DFT results

Formula	Space group	Case	Method	Remark	Result
monoclinic InGaZnO$_{4}$	P2/m, #10	point defect Re$_{Ga}$, with its cations ordered, net spin 2 μB at charge +2 and 3 μB at charge +1	DD-r²SCAN	from an extrapolated curve; such values missed their lab check	E$_{rel}$ (q = +1, from the q = +2 geometry) 1.39 eV; Huang–Rhys factor on the q = +1 potential energy surface, starting from the q = +2 structure 44
low quartz (SiO$_{2}$)	-	point defect Ge$_{Si}$, net spin 0 μB at charge 0 and 1 μB at charge -1	HSE06	the same atoms are lower as another defect; from an extrapolated curve; such values missed their lab check	E$_{rel}$ (q = -1, from the q = 0 geometry) 2.29 eV
diamond cubic Si	-	Ga$_{Si}$-C$_{i}$ pair, net spin 1 μB at charge 0 and 0 μB at charge -1, in a metastable form at charge 0	HSE06	such values missed their lab check	E$_{rel}$ (q = 0, from the q = -1 geometry) 0.11 eV; Huang–Rhys factor on the q = 0 potential energy surface, starting from the q = -1 structure 3.7; ħΩ (charge 0, 0/-1 configuration coordinate) 28 meV; E$_{rel}$ (q = -1, from the q = 0 geometry) 0.11 eV; Huang–Rhys factor on the q = -1 potential energy surface, starting from the q = 0 structure 3.7; ħΩ (charge -1, 0/-1 configuration coordinate) 29 meV
monoclinic HfO$_{2}$	P2$_{1}$/c, #14	point defect Os$_{Hf}$, net spin 2 μB at charge 0 and 1 μB at charge -1	HSE06	such values missed their lab check	E$_{rel}$ (q = 0, from the q = -1 geometry) 0.85 eV; Huang–Rhys factor on the q = 0 potential energy surface, starting from the q = -1 structure 16; ħΩ (charge 0, 0/-1 configuration coordinate) 46 meV; E$_{rel}$ (q = -1, from the q = 0 geometry) 0.84 eV; Huang–Rhys factor on the q = -1 potential energy surface, starting from the q = 0 structure 16; ħΩ (charge -1, 0/-1 configuration coordinate) 45 meV
alpha-Al$_{2}$O$_{3}$	-	point defect Rh$_{Al}$, net spin 0 μB at charge 0 and 1 μB at charge -1	HSE06	such values missed their lab check	E$_{rel}$ (q = 0, from the q = -1 geometry) 1.55 eV; Huang–Rhys factor on the q = 0 potential energy surface, starting from the q = -1 structure 21; ħΩ (charge 0, 0/-1 configuration coordinate) 68 meV; E$_{rel}$ (q = -1, from the q = 0 geometry) 1.61 eV; Huang–Rhys factor on the q = -1 potential energy surface, starting from the q = 0 structure 23; ħΩ (charge -1, 0/-1 configuration coordinate) 63 meV
wurtzite GaN	P6$_{3}$mc, #186	Cd$_{Ga}$-Va$_{N}$ pair, net spin 1 μB at charge +1 and 0 μB at charge 0	HISS	one charge is never the lowest (negative U); such values missed their lab check	E$_{rel}$ (q = +1, from the q = 0 geometry) 0.84 eV; Huang–Rhys factor on the q = +1 potential energy surface, starting from the q = 0 structure 36; ħΩ (charge +1, +1/0 configuration coordinate) 20 meV; E$_{rel}$ (q = 0, from the q = +1 geometry) 0.96 eV; Huang–Rhys factor on the q = 0 potential energy surface, starting from the q = +1 structure 36; ħΩ (charge 0, +1/0 configuration coordinate) 24 meV
4H-SiC	-	point defect Be$_{C}$, on the quasi-cubic site of C, net spin 0 μB at charge +2 and 1 μB at charge +1, in a metastable form at charge +1	r2SCAN	it has rearranged away from the named sites; one charge is never the lowest (negative U); such values missed their lab check	E$_{rel}$ (q = +2, from the q = +1 geometry) 0.50 eV; Huang–Rhys factor on the q = +2 potential energy surface, starting from the q = +1 structure 12; ħΩ (charge +2, +2/+1 configuration coordinate) 37 meV; E$_{rel}$ (q = +1, from the q = +2 geometry) 0.48 eV; Huang–Rhys factor on the q = +1 potential energy surface, starting from the q = +2 structure 12; ħΩ (charge +1, +2/+1 configuration coordinate) 36 meV
β-Si$_{3}$N$_{4}$	-	point defect N$_{i}$, net spin 0 μB at charge +1 and 1 μB at charge 0	HISS	such values missed their lab check	E$_{rel}$ (q = +1, from the q = 0 geometry) 1.14 eV; Huang–Rhys factor on the q = +1 potential energy surface, starting from the q = 0 structure 13; ħΩ (charge +1, +1/0 configuration coordinate) 84 meV; E$_{rel}$ (q = 0, from the q = +1 geometry) 1.22 eV; Huang–Rhys factor on the q = 0 potential energy surface, starting from the q = +1 structure 13; ħΩ (charge 0, +1/0 configuration coordinate) 87 meV
zinc-blende Si$_{0.5}$Ge$_{0.5}$	-	B$_{Ge}$-Va$_{Si}$ pair, an ordered alloy, net spin 2 μB at charge -1 and 1 μB at charge -2	HISS	the spin is unsure; the pair isn't bound at some charges; such values missed their lab check	E$_{rel}$ (q = -1, from the q = -2 geometry) 0.19 eV; Huang–Rhys factor on the q = -1 potential energy surface, starting from the q = -2 structure 13; ħΩ (charge -1, -1/-2 configuration coordinate) 15 meV; E$_{rel}$ (q = -2, from the q = -1 geometry) 0.17 eV; Huang–Rhys factor on the q = -2 potential energy surface, starting from the q = -1 structure 12; ħΩ (charge -2, -1/-2 configuration coordinate) 14 meV
hafnon (HfSiO$_{4}$)	-	point defect Va$_{Hf}$, net spin 1 μB at charge +1 and 0 μB at charge 0	DD-r²SCAN	such values missed their lab check	E$_{rel}$ (q = +1, from the q = 0 geometry) 1.48 eV; Huang–Rhys factor on the q = +1 potential energy surface, starting from the q = 0 structure 36; ħΩ (charge +1, +1/0 configuration coordinate) 36 meV; E$_{rel}$ (q = 0, from the q = +1 geometry) 1.63 eV; Huang–Rhys factor on the q = 0 potential energy surface, starting from the q = +1 structure 34; ħΩ (charge 0, +1/0 configuration coordinate) 44 meV
β-Ga$_{2}$O$_{3}$	C2/m, #12	point defect C$_{O}$, on the O site with 3 Ga neighbours at a mean 1.87 Å, net spin 0 μB at charge 0 and 1 μB at charge -1	HSE06	from an extrapolated curve; such values missed their lab check	E$_{rel}$ (q = -1, from the q = 0 geometry) 2.70 eV
wurtzite AlN	-	point defect N$_{Al}$, net spin 0 μB at charge 0 and 1 μB at charge -1, in a metastable form at charge -1	HISS	a lower electronic state was found; such values missed their lab check	E$_{rel}$ (q = 0, from the q = -1 geometry) 1.63 eV; E$_{rel}$ (q = -1, from the q = 0 geometry) 2.93 eV